Calculated properties

[r2SCAN] LiNi6Si4 (space group P-6m2, hexagonal): intrinsic (phonon-limited) resistivity along the easy transport direction at 300 K = 19.88 uOhm cm
[HSE06] Ba5Bi3O (space group I4/mcm, tetragonal) (remark: the magnetic order is undecided): site magnetic moment (max.) = 0.21 μB, μ_0M_s = 0.00 T
[r2SCAN] BiNbO6Ti(1-11) (space group P1, triclinic): surface energy per unit area = 0.6 J/m^2
[r2SCAN] IrSc3Zn2(0001) (space group P-3m1, trigonal): surface energy per unit area = 1.5 J/m^2
[Boltzmann equation in the hybrid HSE06, with O's mass set to 92] Mg2CdZnO4 (space group I-42m), temperature: 300, mass of: O, mass: 92.0: wave-like tunneling fraction of κL at 300 K from the HSE06 Boltzmann transport equation with one element's atomic mass altered = 1.05 %, proportion of heat-carrying phonon scattering due to 4-phonon interactions at 300 K (Peierls-Boltzmann equation, HSE06 hybrid functional, one element assigned a different mass) = 7.7 %, Λ50% of κL accumulation (300 K, BTE, HSE06, one element's mass changed) = 70.3 nm, κ_lat(300 K) along the a axis from the BTE with HSE06 force constants and mass substitution on one element = 18.66 W/m-K, HSE06 phonon thermal conductivity in the b direction at 300 K from Boltzmann transport theory with one element's mass artificially altered = 18.66 W/m-K, lattice thermal conductivity along the c axis at 300 K (BTE, HSE06) with the atomic mass of one element altered = 14.95 W/m-K
[r2SCAN] Ba2Bi3KO9 (space group P-3m1, trigonal): shear modulus of elasticity = 72 GPa, tensile modulus = 180 GPa
[HSE06] CaMg3O12Si4 (space group C2, monoclinic): cell volume per atom = 11 Å³/atom
[r2SCAN] B6Hf2Ta(11-21) (space group P6/mmm, hexagonal): surface energy per unit area = 2.5 J/m^2